PET-MAD-S 1.6 (machine-learned potential) predicts that TiWIrAl (F-43m) has a lowest ω_opt(Γ) (< 0 if imaginary) of 130.8 cm-1.
GGA-PBE gives PtS (P42/mmc, #131) (external pressure of 10 GPa) a calculated lowest direct band-gap energy E_dir of 0.527 eV. Experiment gives PtS (P42/mmc) at ambient pressure an optical gap of 0.8 eV (300 K, direct).
PET-OMat-S (machine-learned potential) predicts that KNaTe (P4/nmm, #129) has a VRH shear modulus G of 9.29 GPa, a polycrystalline Young's modulus (Hill) of 23.42 GPa, an elastic stiffness coefficient c11 of 31.19 GPa, an elastic stiffness coefficient c12 of 4.99 GPa, an elastic stiffness coefficient c13 of 11.83 GPa and an elastic stiffness coefficient c33 of 27.10 GPa.
PET-MAD-S 1.6+D3(BJ) (machine-learned potential) predicts that MgZnSSe (P3m1, #156) (external pressure of 6 GPa) has an average volume per atom of 20.6 A^3/atom.
GGA-PBEsol gives antifluorite K2Te an isotropic Poisson ratio (VRH) of 0.290, an isotropic aggregate V_P of 3.033 km/s, a S-wave velocity of the polycrystalline material of 1.650 km/s and a θ_D^el of 154.9 K.
PBE+D3(BJ) predicts that Sb2AlP3 (I-4m2) has an average volume per atom of 25.1 A^3/atom.
rev-vdW-DF2 predicts that TiCd (P4/nmm) (+3% biaxial strain in the (001) plane) (remark: doubtful) has a strain energy E_s of 12.16 meV/atom.
r2SCAN+D4 predicts that zinc-blende CdS (F-43m) has an E − E_WZ of 2.28 meV/atom.
GGA-PBEsol gives β-HgS (external pressure of 1 GPa) an isotropic aggregate V_P of 3.328 km/s, a S-wave velocity of the polycrystalline material of 1.397 km/s and a θ_D^el of 160.6 K. Experiment gives HgS (cinnabar, P3121) at ambient pressure a longitudinal speed of sound of 2.4 km/s and a transverse speed of sound of 1.27 km/s. Experiment gives HgS (phase not stated) at ambient pressure a Debye temperature of 152 K (calorimetric, extrapolated to 0 K).
GGA-PBEsol gives rock-salt NaBr (Fm-3m) (+1% biaxial strain in the (111) plane) a lowest ω_opt(Γ) (< 0 if imaginary) of 133.1 cm-1.
PBE+SOC gives BeTe (F-43m) (-1% uniaxial strain along [111]) a m_e* of 0.36 m₀.
PET-OMat-S (machine-learned potential) gives B2AsN (P-4m2, #115) a formation energy of 0.10 eV atom⁻¹.